RhZn6 in Cmmm, no. 65, (111)-oriented surface by r2SCAN+rVV10 -> surface energy γ 1.31 J m⁻²